DFT results

Cu3Hg2In3Te8 (P-4) was studied in SCAN+rVV10 (remark: doubtful: it includes the strain energy of another functional's geometry), where its E_form equals -0.2 eV per atom.

Within PBEsol, Ba3SrNb2O9 (P-3m1) (-4.5% biaxial strain in the (10-10) plane) is found to have a strain energy Es of 33.13 meV/atom and an avg. in-plane stress (+ = tension) of -7.535 GPa.

CdPt4Co (P4/mmm) was studied in MACE-MPA-0 (machine-learned potential), where its volume equals 15 Å^3/atom.

CuAgCdSiS2Te2 (C2) was studied in PBEsol, where its volume equals 24 Å^3/atom.

Sn2NiAgPd (P3m1) was studied in SevenNet-0 (machine-learned potential) (remark: without LO-TO splitting), where its maximum zone-center phonon frequency (no LO-TO splitting) equals 179 cm-1.

Within PBEsol, Mg2CuAlSe4 (I-42m) is found to have a wavenumber of the lowest-lying optical phonon at the Brillouin zone centre (negative if imaginary) of 61.99 cm-1, an average high-frequency dielectric constant of 6.315, a lattice thermal conductivity at room temperature, averaged over x, y and z of 5.839 W/(m·K), a phonon thermal conductivity perpendicular to the c-axis at room temperature of 6.079 W/(m·K), a κL,c(300 K) of 5.358 W/(m·K) and an isotopically pure lattice thermal conductivity κ_pure at room temperature, averaged over x, y and z of 5.970 W/(m·K).

Within optB88-vdW, CuSrBaO2Se (I4/mmm) (+1.5% biaxial strain in the (001) plane) is found to have a density of electronic states g(E) within roughly 0.4 eV on either side of the Fermi level of 0.405 states/eV per atom.

Within MS2, InAlGa2S6 (Cm) (remark: doubtful: it includes the strain energy of another functional's geometry) is found to have an E_form of -0.8 eV per atom.

Within optB86b-vdW, Ti3Te4 (R-3m) is found to have a density of electronic states g(E) within roughly 0.2 eV on either side of the Fermi level of 1.210 states/eV per atom, a DOS spin polarization near EF of 69.60 % and a largest on-site spin moment of 1.117 Bohr magnetons.

Within PBEsol+DMFT, CoIrBaB2 (I-4m2) is found to have a maximum PM-phase persistent d-shell moment of 0.095 Bohr magnetons, a largest instantaneous d-shell moment m_inst of 1.392 Bohr magnetons and a quasiparticle mass enhancement 1/Z of 1.149.

Within PBEsol, SnRhBaGe2 (I4mm) (on the lattice of BaNiSnGe2) is found to have a density of electronic states g(E) within roughly 0.2 eV on either side of the Fermi level of 0.338 states/eV per atom, a free-carrier plasma energy averaged over all directions of 4.122 eV, an ωp (basal plane) of 3.961 eV, an intraband plasma energy for polarisation parallel to the c axis of 4.427 eV, a ⟨ρλ⟩ (orientational average) of 19.77 10⁻¹⁶ Ω m² and an in-plane ρλ product of 21.57 10⁻¹⁶ Ω m².

MgAl3 (Fmmm) was studied in LDA, where its computed energy gap equals 0.0 eV.

Ti2HfScO4 (P2/m) (on the lattice of ScHfTi2N4) was studied in WC, where its density of electronic states g(E) within roughly 0.2 eV on either side of the Fermi level equals 0.505 states/eV per atom.

Sn2CdZnP3As (P1) was studied in MACE-MPA-0 (machine-learned potential), where its modulus of rigidity (Hill average) equals 23.95 GPa, its E_Hill equals 63.86 GPa, its ν_VRH equals 0.333, its polycrystalline longitudinal sound velocity equals 4.484 km/s, its polycrystalline transverse sound velocity equals 2.243 km/s and its elastic-constant Debye temperature TD equals 254.8 K.

Bi2SrS4 (Cmcm) was studied in PET-OMat-S (machine-learned potential), where its modulus of rigidity (Hill average) equals 22.77 GPa, its E_Hill equals 59.95 GPa, its ν_VRH equals 0.316, its polycrystalline longitudinal sound velocity equals 3.887 km/s, its polycrystalline transverse sound velocity equals 2.014 km/s and its elastic-constant Debye temperature TD equals 224.3 K.

Within PBEsol, PbCaAgNaCl6 (R3) is found to have a volume of 26 Å^3/atom.